Calculated properties

Al7ScN8 (space group Cm, No. 8), Cl_i, ordered phase of the alloy by r2SCAN with HSE06 band edges (remark: a lower state may be missing; not converged with the cell's size; a charge may not be stable; an unsure finite-size correction; the carriers may be the host's own; the host's gap may be too narrow; the guest may have taken a host atom's site) -> (+4/+3) CTL above the VBM 0.08 eV, (+4/+3) CTL below the CBM 5.27 eV
Al3Ni5 (space group Cmmm, No. 65), off-center substitutional N at the Ni site, Ni(4h), setting with a < b by DFT-PBEsol (remark: not checked against measurements) -> E_f − E_f,min for N sites, Ni-rich limit bounded by zero native defect formation energy 0.42 eV, E_f − E_f,min for N sites, Al-rich limit bounded by zero native defect formation energy 0.08 eV, E_f − E_f,min for N sites at mid-range chemical potentials 0.25 eV
gas-phase dissociative ionization e⁻ + In(Me-amd) → In⁺ + Me-amd + 2 e⁻, Me-amd: N,N'-dimethylacetamidinato by ωB97M-V//ωB97X-D3(BJ) (remark: not checked against measurements) -> thermodynamic threshold (T = 0 K) 8.98 eV
star-C4 adsorbed on Mo(321), star-C4: three bare carbon atoms around a fourth by rev-vdW-DF2 -> closest C(ads)–Mo(surf) contact 1.94 Å, longest C–C bond in the adsorbed species 1.47 Å
otherwise Cl-terminated Si(001)-2×1, band of the Se-H stretch of SeH bonded to Si (one mode per cell) at the reacting site after the step H2Se(g) → SeH* + H* (at the two atoms of one dimer (bare Si and bare Si)), 2.4 nm² surface cell by rev-vdW-DF2 (remark: the product may have lower forms) -> harmonic frequency ω 2268 cm^-1
splitting of CH3C(CH2)O* into co-products CH3CO* and CH2* on the (111) face of copper by rev-vdW-DF2 -> breaking C–C bond length in the transition state 2.40 Å, imaginary frequency of the transition state (magnitude, rigid slab) 99 cm^-1, q_Bader(ads) at the TS -0.76 e, zero-point vibrational energy correction to the forward reaction barrier -0.13 eV
amorphous gallium-zinc oxide (2:1 Ga:Zn), Zn atom (bonded to 4 O; 3.62 Å from the defect) at an O vacancy holding one H (charge +1; as H on metal; the missing O was bonded to 2 Ga and 1 Zn; nearest metals Ga at 1.8 Å, Zn at 2.0 Å, Ga at 2.5 Å, Zn at 3.1 Å and Ga at 3.3 Å) by LAK on r2SCAN geometries (remark: such values missed their lab check; a learned potential made the glass) -> zinc-67 quadrupolar coupling C_Q 26.8 MHz
β-silicon nitride, Zn_Si, direction-averaged, defect charge -2, carrier-phonon scattering not included by r2SCAN + T-matrix and Boltzmann transport (remark: this method missed its lab check on dopants that give free carriers; the defect's scattering is probably a little low; may not be converged in the phonon mesh; this method makes the pure crystal's conductivity far too high; a defect's relative effect may be much too large) -> defect concentration for a 10% reduction in lattice thermal conductivity at room temperature 3.1e+18 per cm³, defect concentration for a 50% reduction in lattice thermal conductivity at room temperature 4.8e+19 per cm³
gaseous TiCl3(SMe), name: trichloro(methanethiolato)titanium by ωB97X-D3(BJ) -> Hirshfeld atomic charge of Ti 0.38 e, minimum Hirshfeld atomic charge q(Cl) -0.14 e, most positive Hirshfeld charge on a single Cl atom -0.11 e, Hirshfeld charge on the methanethiolato ligand 0.01 e
hydroxylated monoclinic HfO2(-111), with 2.3 terminal OH and 2.3 bridging OH per nm², surface Hf atom (bonded to 6 O, and to N of the adsorbate; 1.5 Å below the adsorbate-free surface's top heavy atom) beside intact adsorbed ZrCp(NMe2)3, coverage 0.76 per nm² by PBEsol ΔSCF on r2SCAN+rVV10 geometries (remark: its lab check passed, but had no case like this; its calibration, in a metal, may not carry over; less sure for a transition metal in a compound) -> Hf 4f7/2 binding energy (referenced to the vacuum level of the adsorbate-free surface, calibrated to one measured line) 21.05 eV
rutile-type TiO2 with 4 Mg and 8 Ta substituted on the Ti sublattice per 12-formula-unit cell, stress-free P42/mnm cell, most stable ordering found, in the frame of the ideal rutile cell with a ≤ b by DFT-PBEsol (remark: not checked against measurements) -> a-axis length 4.727 Å, cell length b 4.727 Å, c 3.059 Å, volume per formula unit 34.18 Å^3
gallium(III) oxide (space group C2/m, No. 12), β-Ga₂O₃ prototype, setting b < c < a, β = 104°, tensile axis ∥ [101], other σij = 0 by DFT (r2SCAN) -> Ga-O bond length (most elongated bond of this type) under a tensile strain of 10% 2.241 Å, Ga-O bond length (most elongated bond of this type) under a tensile strain of 10.9% 2.282 Å, Ga-O bond length (most elongated bond of this type) under a tensile strain of 11.7% 2.354 Å, Ga-O bond length (most elongated bond of this type) under a tensile strain of 12.5% 2.432 Å
rutile-phase TiO2 doped substitutionally with 1 N in place of O and interstitially with 1 H per 16 formula units, Cm symmetry, lowest in energy of the configurations tested, zero-stress cell, axes as in ideal rutile (a ≤ b), single domain at constant strain and 0 K by DFT (LDA) (remark: the same calculation in r2SCAN+rVV10 missed its lab check; the rutile cell can't hold a distortion that may lower it; undoped rutile TiO2 comes out much too soft) -> average static dielectric constant 182, zero-frequency relative permittivity along a 130, b-axis static k value 161, static dielectric constant along c 256
Pd adatom on a free-standing 1T-PtS2 monolayer with a nearest-neighbour S divacancy across the layer, one vacancy in the top and one in the bottom face, in its adsorbed configuration by r2SCAN+rVV10 -> Bader charge of Pd 0.12 e, atomic moment of palladium by Hirshfeld analysis 0.00 μB, net spin moment 0 μB, nearest-neighbour Pd–Pt distance 2.55 Å
CHC adlayer on Al-terminated Al3Ta(110), supercell area of 1.4 nm² by rev-vdW-DF2 (remark: the surface itself rearranges; at best metastable in rev-vdW-DF2; may be far too high, as forms that rebuild the surface were set aside) -> surface work function at 8.6 adsorbates/nm² 3.38 eV, adsorbate Bader charge, averaged over the adlayer, at 8.6 adsorbates/nm² -2.01 e
α-aluminum oxide, N_O, charge 0, spin 1/2, about C2 symmetry, nucleus: O with 4 Al at 1.86 to 1.97 Å, 2.87 Å from the atom with the most spin, mean of 2 alike by PBEsol on HSE06 geometries -> ¹⁷O isotropic hyperfine coupling constant -2.17 MHz, oxygen-17 anisotropic hyperfine constant b, defined by A∥ = a + 2b -2.89 MHz, eQV_zz/h at the ¹⁷O nucleus 2.24 MHz, Voronoi atomic spin population ρ 0.016 electrons
isolated Cu adatom on W(110) whose top layer contains Cr at a fraction of 1/4 by transition-state theory on PBEsol (remark: not checked against measurements; the added element's arrangement is assumed) -> surface-diffusion hop rate per path, lowest-barrier direction, 25 °C 31000 s⁻¹, surface-diffusion hop rate per path, lowest-barrier direction, 100 °C 1.1e+06 s⁻¹, surface-diffusion hop rate per path, lowest-barrier direction, 250 °C 6.5e+07 s⁻¹, surface-diffusion hop rate per path, lowest-barrier direction, 400 °C 6.3e+08 s⁻¹
dipolar dissociation (DD) channel e + HSCH2CH2SH → H⁻ + [HSCHCH2SH]⁺ + e (gas phase, rearranged cation), parent molecule: 1,2-ethanedithiol by PBE0-D3(BJ)//ωB97X-D3(BJ) (remark: not checked against measurements) -> thermodynamic threshold (T = 0 K) 10.08 eV
(101) face of α-cristobalite (SiO2) bearing 4.9 single silanol groups per square nanometer, reaction OH* + BuSH → SBu* + H2O (BuSH = butanethiol), surface cell area 1.63 nm² by rev-vdW-DF2//r2SCAN+rVV10 (remark: not checked against measurements) -> ΔE_rxn (separated reactants → separated products) 0.27 eV
cassiterite (tin dioxide), Al_Sn, net charge -1 e by DFT (r2SCAN) -> on-site force constant of Al along the softest direction 10.8 eV/Å², middle eigenvalue of the on-site force-constant matrix of Al 12.5 eV/Å², Al self-force constant along the stiffest principal axis 18.0 eV/Å²
the reaction CH3CH* → CH3C* + H* on Co/Si-terminated CoSi(100) by rev-vdW-DF2 (remark: not checked against measurements) -> ΔE_rxn (species adsorbed separately) 0.31 eV
exit-channel complex of the protolysis WOF4(g) + HI(g) → WOF3I(g) + HF(g), multiplicity = 1 by ωB97X-D3(BJ) -> relative entropy at 298 K and 1 bar (vs. separated reactants) -120.3 J/(mol K), sum of Hirshfeld charges on the atoms of the first reactant -0.11 e
low-density a-InGaZnO4 (ρ = 4.75 g/cm³), In atom (neighbours O at 2.05, 2.06, 2.08, 2.15 and 2.24 Å; nearest metal Ga at 2.78 Å), defect-free, melt-quenched sample 5 by LAK ΔSCF on r2SCAN geometries (remark: not checked against measurements; a learned potential made the glass) -> In 3d core-level shift (CLS) from the mean In binding energy in the pristine film 0.14 eV
ZrCl4 on fluorinated bixbyite Y2O3(111) (3.1 bridging F/nm²), molecular adsorbate, areal density 0.52 nm⁻² by ωB97M-V//r2SCAN+rVV10 (remark: not checked against measurements; partly dissociated, with a bond stretched by over 18%; at best metastable, as a reacted form is lower in r2SCAN+rVV10) -> E_ads (negative for stable adsorption) -3.41 eV
isolated system of one neutral beryllium atom and one neutral oxygen atom, lowest state found, head-on (180° c.m. scattering), c.m. energies by scalar-relativistic MP2 (remark: not checked against measurements) -> closest-approach distance at 1 eV 0.983 Å, closest-approach distance at 3 eV 0.948 Å, closest-approach distance at 10 eV 0.862 Å, closest-approach distance at 30 eV 0.728 Å, closest-approach distance at 100 eV 0.500 Å, closest-approach distance at 300 eV 0.3169 Å
the gas-phase dissociative electron attachment e⁻ + InBr3(NHMe2) → InBr2(NHMe2) + Br⁻ by B2GP-PLYP-D3(BJ)//ωB97X-D3(BJ) (remark: not checked against measurements) -> thermodynamic threshold (T = 0 K) 0.31 eV
HF-induced splitting of Si(OH)3-OSi(OH)F2 (SiO2 model cluster) at its Si–O bond with H3O⁺ as co-reactant under aqueous conditions, 3 more waters included explicitly, 1 mol dm⁻³ etchant with its components already associated, proceeds associatively by LC-ωPBE-D3(BJ)/SMD//B3LYP-D4 (remark: this method missed its lab check; in ωB97M-V/SMD it lies below a neighboring minimum, so is no barrier from that side) -> ΔG of TS2 vs. separated reactants (H transfer, 25 °C) 28.2 kJ mol⁻¹
bixbyite In2O3 (space group Ia-3), S on O's site, charge +1, spin 1/2, about C1 symmetry, nucleus: In with 6 O at 2.12 to 2.25 Å, 3.57 Å from the atom with the most spin by PBEsol on HSE06 geometries (remark: this charge is never the stable one) -> CQ(¹¹⁵In) 127 MHz, Voronoi atomic spin population ρ -0.003 electrons
zinc oxide, Ti_Zn, direction-averaged, defect charge +2, carrier-phonon scattering not included by HSE06 (partly with r2SCAN force constants) + T-matrix and Boltzmann transport (remark: the same calculation in r2SCAN missed its lab check on dopants that give free carriers; the defect's scattering is probably a little low) -> lattice heat conductivity for 1 × 10¹⁷ defects per cubic centimetre at room temperature 54.1 W/m·K, kL (300 K, defect conc. 1e18 cm⁻³) 53.9 W/m·K, lattice thermal conductivity at room temperature for a defect concentration of 1 × 10¹⁹ cm⁻³ 52.2 W/m·K, phonon thermal conductivity at room temperature and a defect density of 1 × 10²⁰ cm⁻³ 41.4 W/m·K, κL at room temperature with 1 × 10²¹ defects/cm³ 20.5 W/m·K
perovskite phase of SrZrO3, epitaxial (001) film at -1% misfit strain, P21/m symmetry, apc ≤ bpc, single-domain state at 0 K, strain held fixed by r2SCAN+rVV10 with PBEsol's Born charges and ε∞ (remark: not checked against measurements) -> ΔD/(ε0 ΔE) normal to the film between E = ±1 MV/cm 36.4, induced out-of-plane polarisation at a field of 1 MV/cm 3.13 μC/cm², energy-storage density W at 1 MV/cm normal to the film 1.55 J/cm³
Sn-doped layered hexagonal Zn0.67Mg0.33O with charge-compensating cation vacancies (Sn on 2.08%, vacancies on 2.08% of cation sites), layers held flat, cell and ions relaxed to zero stress, single Zn30Mg16SnO48 SQS cell by r2SCAN+rVV10 -> volume per cation site 22.36 Å^3, axial ratio c/a 1.269
zinc-blende SiGe (space group F-43m, No. 216), Mn_i, ordered alloy, total magnetic moment 4 μB for q = +1 and 3 μB for q = 0 by DFT (r2SCAN) (remark: the spin is unsure; such values missed their lab check) -> relaxation energy in charge state +1, from the equilibrium geometry of charge state 0 0.08 eV, Huang–Rhys factor in charge state +1, starting from the geometry of charge state 0 5.3, energy of the effective phonon mode at charge +1, 1D configuration coordinate for the +1/0 transition 16 meV, relaxation energy in charge state 0, from the equilibrium geometry of charge state +1 0.09 eV, Huang–Rhys factor in charge state 0, starting from the geometry of charge state +1 5.1, energy of the effective phonon mode at charge 0, 1D configuration coordinate for the +1/0 transition 17 meV